| Crystal | Space group | System | Method | Remark | Result |
|---|---|---|---|---|---|
| rock-salt hafnium nitride | - | - | HSE06 | - | density of states within about 0.4 eV of the Fermi level 0.244 states/eV per atom |
| Al6MoZr | P4/mmm, no. 123 | Y atom occupying a Zr lattice site (YZr), site fraction 1/4 | GGA-PBEsol | - | density of states within about 0.4 eV of the Fermi level 0.410 states/eV per atom |
| K2RbP (110) surface | Fm-3m, no. 225 | 16.8 Å thick | MS1 | - | ionization energy 2.36 eV |
| TiAg2Al9 | P4/mmm | neutral Al vacancy (site 1 of 4), 48-atom cell, from the pure elements | OFR2 | doubtful: it includes the strain energy of another functional's geometry | formation energy 0.78 eV |
| NbZr2Hf2S10 | P3m1, no. 156 | neutral Hf vacancy (VHf) (site 2 of 2), supercell of 45 atoms | HSE06+D3(BJ) | doubtful: the cells may differ in a second way, such as a distortion that only some of them made, so their differences needn't come from the stated change | density of states within about 0.4 eV of the Fermi level 0.047 states/eV per atom |
| Ni8PtV2 (100) surface | C2/m, no. 12 | 12.4 Å thick | WC | - | density of states within about 0.2 eV of the Fermi level 1.148 states/eV per atom |
| ordered Hf0.75Ti0.25Zr2N | C2/m, no. 12 | - | optB88-vdW | doubtful: it includes the strain energy of another functional's geometry | formation energy -1.10 eV/atom |
| SnVS3Se | Ima2, no. 46 | Cl atom occupying a Se lattice site (Cl_Se), 16.7% Cl doping | r²SCAN | - | density of states within about 0.4 eV of the Fermi level 0.386 states/eV per atom; spin polarisation near the Fermi level 75.36 %; net spin moment of the cell 7.004 μB; largest spin moment on one atom 1.434 μB |
| AgCuIn2Sn2S8 | Imm2 | neutral S vacancy (next to 1 Cu, 2 In and 1 Sn), 28-atom cell | GGA-PBEsol | - | mean outward shift of the defect site's first shell of neighbours 0.243 Å; largest shift of a host atom 0.798 Å |
| InAgP2Se6 | P-31c, no. 163 | freestanding sheet, 2-layer | HISS | - | electron affinity 4.25 eV |
| WMoAl2 | P4mm | - | GGA-PBEsol | - | elastic Debye temperature 465.3 K |
| Sn2GaAg | P4/mmm, no. 123 | - | PBEsol+SOC | doubtful: it includes the strain energy of another functional's geometry | formation energy 0.03 eV/atom |